Computed values

compound & symmetry & system & functional & remark & result \\
\hline
gaseous InH2Ph & - & name: dihydrido(phenyl)indium & ωB97M-V//ωB97X-D3(BJ) & not checked against measurements & vertical ionization potential 9.11 eV; IP_ad 8.55 eV; E(neutral) − E(anion) with both at the neutral equilibrium geometry 0.30 eV; adiabatic EA 0.63 eV; anion vertical electron detachment energy (VEDE) 1.30 eV \\
HfO2-on-GaAs heterostructure with (110) substrate orientation & - & Ga atom (bonded to 1 H at 1.56 Å and 3 As at 2.47 to 2.48 Å; 1.0 Å into the GaAs from the interface) in a stack & r2SCAN ΔSCF on HSE06 geometries & atoms' shifts narrowly missed their lab check; one small model of the interface & core-level shift (CLS) of Ga 2p from its mean binding energy at interior sites of the GaAs -0.45 eV \\
fluorinated m-ZrO2(-111), F areal density 18.0 × 10¹⁴ cm⁻² & - & reaction ZrCl3* + F* + HCl(g) → ZrCl4* + HF(g) at a top Zr atom (originally bonded to already come out onto the surface, 6.4 Å from its site, and has 6 F), in a rebuilt form of the surface, 1.33 nm² cell & r2SCAN+rVV10 & not checked against measurements; a state may be metastable; the surface has many rebuilt forms, and lower ones may exist; the surface is metastable, as it has a lower form & energy change on ligand uptake 0.50 eV \\
bixbyite In2O3 & Ia-3 & Ca on In's site, charge +1, spin 1, on the In site with 6 O at a mean 2.18 Å, about Ci symmetry, nucleus: O with 4 In at 2.14 to 2.32 Å, 2.68 Å from the atom with the most spin, mean of 2 alike & HSE & a lower, rearranged state exists & principal component of A(¹⁷O) with the smallest absolute value 2.33 MHz; ¹⁷O principal hyperfine coupling constant (middle by magnitude) 2.62 MHz; largest-magnitude principal value of the ¹⁷O hyperfine tensor -28.6 MHz; core correction A_1c to the ¹⁷O Fermi-contact hyperfine coupling 9.06 MHz \\
the gas-phase dissociative ionization e⁻ + ZnPh → Zn + Ph⁺ + 2 e⁻ & - & - & B2GP-PLYP-D3(BJ)//ωB97X-D3(BJ) & not checked against measurements & thermochemical onset at 0 K 9.28 eV \\
Si-N bond scission by aqueous HCl in SiF3-N(SiH3)2 (a model cluster for Si3N4) & - & 3 further explicit waters, etchant at 1 mol/L, its parts already together, associative path & ωB97M-V/C-PCM//B3LYP-D4 & this method missed its lab check & ΔG of the reactant complex vs. separated reactants (25 °C) 32.1 kJ/mol; Gibbs free energy of the first transition state (Si-O bond formation) relative to the separated reactants at 25 °C 53.0 kJ/mol; G(first intermediate, adduct) − G(separated reactants) at 25 °C 52.2 kJ/mol; TS2 free energy referenced to the free reactants (H-transfer step, T = 25 °C) 60.5 kJ/mol; ΔG(IM2) relative to isolated reactants (adduct, T = 25 °C) 59.6 kJ/mol; free energy of the third activated complex (H transfer) relative to the sum of the individual reactant free energies at 25 °C 65.4 kJ/mol \\
Ne–Na pair (neutral atoms, isolated) & - & lowest electronic state found, relative to the separate atoms & scalar-relativistic Hartree-Fock & not checked against measurements & interaction potential at an internuclear distance of 2.4 Å 0.213 eV; interaction potential at an internuclear distance of 2.6 Å 0.161 eV; interaction potential at an internuclear distance of 2.8 Å 0.124 eV \\
gaseous GeMe2(NMe2) & - & name: (dimethylamido)dimethylgermanium & r2SCAN-D4//ωB97X-D3(BJ) & not checked against measurements & vertical ionization potential 6.56 eV; IP_ad 5.78 eV; E(neutral) − E(anion) with both at the neutral equilibrium geometry 0.48 eV; adiabatic EA 1.18 eV; anion vertical electron detachment energy (VEDE) 1.99 eV \\
an adlayer of CO on Si-terminated tetragonal MoSi2(112) & - & 1.24 nm² cell & rev-vdW-DF2 & at best metastable in rev-vdW-DF2; lies above a mixture of thinner and denser layers in rev-vdW-DF2 & work function at an adsorbate density of 12.9 nm⁻² 5.84 eV; mean atoms-in-molecules (Bader) net charge per adsorbate at 12.9 per square nanometre -0.94 e \\
Si–Si bond hydrolysis by liquid water at the (100)-like Si(OH)F-Si edge site of the H-terminated Si10 cage cluster & - & 3 further explicit waters, in pure water, direct path with no adduct & ωB97M-V/SMD//B3LYP-D4 & this method missed its lab check; the change with temperature is unreliable & Gibbs energy of activation at 80 °C taken as the largest increase from the reactants or any preceding minimum 83.2 kJ/mol; log10 of the per-bond transition state theory rate in s⁻¹ at 80 °C in pure H2O 0.6; Gibbs energy of activation at 160 °C taken as the largest increase from the reactants or any preceding minimum 97.5 kJ/mol; log10 of the per-bond transition state theory rate in s⁻¹ at 160 °C in pure H2O 1.2 \\
amorphous In-Ga-Zn oxide (In:Ga:Zn = 4:1:1) & - & Zn atom (bonded to 5 O at 1.97 to 2.28 Å), defect-free, quenched sample 3 & HSE06 on r2SCAN geometries & such values missed their lab check; a learned potential made the glass & ⁶⁷Zn C_Q 32.1 MHz \\
amorphous multicomponent oxide with In, Ga and Zn cations in a mole ratio of 2:1:3 & - & O atom (bonded to 2 In and 2 Zn; 2.43 Å from the defect) at an O vacancy holding one H (charge -1; as H on metal; the missing O was bonded to 2 In and 2 Zn; nearest metals Zn at 1.9 Å, In at 1.9 Å, Zn at 2.3 Å, In at 2.6 Å and Zn at 3.7 Å) & LAK on r2SCAN geometries & such values missed their lab check; a learned potential made the glass; it may ionize in a larger cell; metals trap two of the electrons, and in HSE06 such forms are almost never as stable as charge +1 & oxygen-17 quadrupolar coupling C_Q -1.45 MHz \\
As in place of one Sc atom 4.9 Å below the Al/Sc-terminated Al3Sc(111) surface & - & As relaxes off the site & rev-vdW-DF2 & this method missed its lab check on pure metals & substitution energy of As for Sc (As referenced to gas-phase AsH3 minus 3/2 H2, Sc to solid Sc) 2.09 eV \\
wz-AlN:Li,Ti with 4.17% Li and 8.33% Ti as percentages of all cation sites & - & stress-free, one quasi-random Al42Ti4Li2N48 cell, uniform polarization reversal through the layered hexagonal structure & r2SCAN+rVV10 & - & mean distance moved by the anions relative to the cations 1.161 Å; effective charge per anion over the polarisation reversal path -2.97 e \\
monoclinic Ga2O3 (β phase, C2/m) with a substitutional W density of 6.3×10²⁰/cm³ (1.67% of the Ga lattice sites) & - & periodic array of neutral dopants, site beside 6 O, at the undoped r2SCAN lattice, a competing form, site symmetry m & r²SCAN & not checked against measurements & energy relative to the preferred form with site symmetry m 0.86 eV; mean nearest-neighbour distance of tungsten 2.034 Å; shortest W nearest-neighbor distance 1.930 Å; max. W NN distance 2.135 Å; off-site displacement of the tungsten atom 0.02 Å \\
amorphous indium-gallium oxide (1:2 In:Ga) & - & In atom (bonded to 5 O; 3.64 Å from the defect) at an O vacancy holding one H (charge +1; as H on metal; the missing O was bonded to 4 In; nearest metals In at 2.1 Å, In at 2.2 Å, In at 2.3 Å, Ga at 3.3 Å and In at 3.6 Å) & HSE06 on r2SCAN geometries & such values missed their lab check, which had only other elements; a learned potential made the glass & nuclear quadrupole interaction constant C_Q(¹¹⁵In) 123 MHz \\
wz-GaN:Li,Nb with 8.33% Li and 8.33% Nb as percentages of all cation sites & - & stress-free, one quasi-random Ga40Li4Nb4N48 cell & LDA & the same calculation in r2SCAN+rVV10 missed its lab check & electronic dielectric constant in the basal plane 6.45; ion-clamped dielectric constant parallel to c 6.90 \\
InGaZnO4:H (R3m, 2.78% substitution on the O site, [H] = 1.4×10²¹ cm⁻³) & - & crystal with Ga and Zn in separate layers, periodic array of neutral dopants, site beside 1 Ga and 3 Zn, at the undoped r2SCAN lattice, site symmetry m, no spin-orbit coupling & r²SCAN & not checked against measurements & free-electron-to-donor ratio n/N_D 1 \\
bare cubic TaN(100), distorted & - & C atom (bonded to O and 2 C) of intact adsorbed acetylacetone (enol), coverage 0.65 per nm² & r2SCAN+rVV10 & the thin slab distorts; the surface is metastable, as it has a lower form; at best metastable, as a reacted form is lower & internuclear distance of the carbon-oxygen bond 1.35 Å; shortest C–C bond 1.38 Å; longest C-C bond distance 1.50 Å; perpendicular height above the outermost heavy atom of the adsorbate-free substrate 1.8 Å \\
low-density a-InGaZnO4 (ρ = 4.75 g/cm³) & - & Zn atom (bonded to 4 O; 3.90 Å from the defect) at interstitial H (charge -1; as a hydroxyl; nearest metals Ga at 2.5 Å, Zn at 2.7 Å, In at 2.8 Å, In at 3.1 Å and In at 3.1 Å) & LAK on r2SCAN geometries & such values missed their lab check; a learned potential made the glass; metals trap two of the electrons, and in HSE06 such forms are almost never as stable as charge +1; includes a lasting rearrangement of the glass & ⁶⁷Zn C_Q 41.8 MHz \\
amorphous SiO2 with 4.1 OH/nm² & - & reaction Ru(tmm)(CO)3 → Ru(tmm)(CO)2* + CO (Ru(tmm)(CO)3 = tricarbonyl(trimethylenemethane)ruthenium) at a full inhibitor layer of pivalic acid (bound by tBuCOOH + OH* → C5H9O2* + H2O; 2.8 per nm²), less one molecule per cell,, 1.45 nm² cell, gas at 10 Pa & transition-state theory on ωB97M-V//r2SCAN+rVV10 & not checked against measurements; one patch of a glass that a learned potential made; the slab has a lower form; with estimated vibrations & base-10 logarithm of the per-site net rate in s⁻¹ at 150 °C, assuming no competing reactions -13.1; base-10 logarithm of the per-site net rate in s⁻¹ at 250 °C, assuming no competing reactions -10.9; base-10 logarithm of the per-site net rate in s⁻¹ at 350 °C, assuming no competing reactions -9.4 \\
the aqueous cleavage of the Si-Ge bond of Si(GeH3)2(OH)-GeH3 (a cluster model of SiGe) by water & - & 3 further explicit waters, in pure water, associative path & ωB97M-V/C-PCM//B3LYP-D4 & this method missed its lab check; in ωB97M-V/SMD it lies below a neighboring minimum, so is no barrier from that side & first transition-state free energy with respect to infinitely separated reactants (silicon–oxygen bond formation and hydrogen transfer, 25 °C) 85.1 kJ/mol; Gibbs free energy of the fourth transition state (H transfer) relative to the separated reactants at 25 °C 70.1 kJ/mol \\
wurtzite beryllium oxide & P6_3mc & Cl substitutional on O, charge +1, no free-carrier scattering, averaged over directions & r2SCAN + T-matrix and Boltzmann transport & this method missed its lab check on dopants that give free carriers; the defect's scattering is probably a little low & 300 K lattice thermal conductivity at a defect density of 1E17 cm-3 353 W m⁻¹ K⁻¹; phononic thermal conductivity at 300 K with 1 × 10¹⁸ defects per cubic centimeter 350 W m⁻¹ K⁻¹; κ_ph (T = 300 K, n_def = 1 × 10¹⁹ cm⁻³) 319 W m⁻¹ K⁻¹; κ_L at 300 K with 1 × 10²⁰ defects/cm³ 194 W m⁻¹ K⁻¹; lattice thermal conductivity at 300 K for a defect concentration of 1 × 10²¹ cm⁻³ 76.7 W m⁻¹ K⁻¹ \\
tungsten disilicide (WSi2) & - & step running along the [1-11] direction on the (110) facet, C11b structure, unreconstructed, one layer high, from the vicinal (2 1 -1) surface with terraces 5.9 Å wide, lowest-energy edge termination in PBEsol at midway chemical potentials, whose least coordinated atom is Si with 5 neighbours, stoichiometric & r2SCAN+rVV10 on rescaled PBEsol geometries & this method missed its lab check & step energy per repeat unit along the edge 392 meV; step line energy 86.8 meV/Å \\
bare TiN(100) versus amorphous Si3N4 with 4.3 NH2 and 4.3 NH per nm² & - & initial uptake of RuO4 after the inhibitor trichloro(propyl)silane (100 Pa; a full layer wherever it stays), precursor at 10 Pa & transition-state theory on optB88-vdW//r2SCAN+rVV10 (no better than guessing on published processes) & r2SCAN+rVV10 missed its lab check on sticking probabilities; first steps on ideal surfaces, not a film's selectivity; one patch of a glass that a learned potential made; the slab has a lower form; this approach missed its lab check on selectivity; uptake on Si3N4 may be too low; uptake on TiN(100) may be too high & log₁₀ of the uptake-rate ratio of TiN(100) to Si3N4 at 150 °C 11.1; log₁₀ of the uptake-rate ratio of TiN(100) to Si3N4 at 250 °C 9.7 \\
C-type yttrium oxide & - & interstitial Mo atom & r2SCAN with HSE06 band edges & a lower state may be missing; less sure for a partly filled d or f shell; a charge may not be stable; the host's gap may be too narrow & (2+/+) double donor level above the valence band 3.15 eV; (2+/+) double donor level below the conduction band 2.50 eV \\
SiGe (F-43m) with In on 0.926% of the Ge sites (2.2×10²⁰ cm⁻³) & - & ordered alloy, periodic array of neutral dopants, at the undoped r2SCAN lattice, no spin-orbit coupling & TASK on r2SCAN geometries & the same calculation in HSE06 missed its lab check & plasma effective mass of holes (undoped host, rigid bands, same carrier density) 0.264 m_e; unscreened intraband plasma energy ħω_p of the dopant-free host with the Fermi level rigidly shifted to the same hole density 1.07 eV \\
Bi at the coincidence interface of Cu(111) with O-terminated α-Al2O3(0001) & - & one solute atom per 0.72 nm², matched at 13:4 surface cells, rotated by 13.9°, Al2O3 strained by -4.2% and -4.2% & GGA-PBEsol & the same calculation in r2SCAN missed its lab check; an idealized interface, with no sites tried inside the Al2O3; the fracture surfaces are metastable; the conductor would break within itself first; the bare oxygen-rich face may have a lower form & solute-induced change in the work of separation per solute atom in the Rice-Wang model, solute on the Cu side after fracture (negative = embrittling) -1.95 eV \\
4H-silicon carbide & P6_3mc & P substitutional on Si, 4H polytype, quasi-cubic (k) Si site, charge +1 & HSE & - & P-C bond length (4 nearest C atoms) 1.81 Å; stretching force constant between phosphorus and each of its 4 nearest carbon atoms 10.9 eV/Å² \\
cristobalite-like germanium diselenide & I-42d & interstitial P atom & G0W0 from r2SCAN + r2SCAN+rVV10 relaxation energies & a lower state may be missing; a charge may not be stable; not converged with the cell's size; not checked against measurements & (+/0) donor level above the valence band 0.99 eV; (0/−) acceptor level above the valence band 1.17 eV \\
t-phase ZrO2 (P42/nmc) with 3.12% Ni (cation-site basis) and 1.56% compensating O vacancies (O-site basis) & - & stress-free, one quasi-random Zr31NiO63 cell & r²SCAN & not checked against measurements & one third of the trace of the optical dielectric tensor 5.07 \\
gas-phase ion-pair formation e⁻ + Ru(C2Me2)(CO)4 → Ru(CO)4⁻ + MeC≡CMe⁺ + e⁻ & - & C2Me2: 2-butyne & B2GP-PLYP-D3(BJ)//ωB97X-D3(BJ) & not checked against measurements & thermochemical onset at 0 K 8.52 eV \\